Ti₃VSi₄ (Pmmm, no. 47), uniaxial strain ∥ [100]: +1.2% by PW91 => calculated bandgap 0.00 eV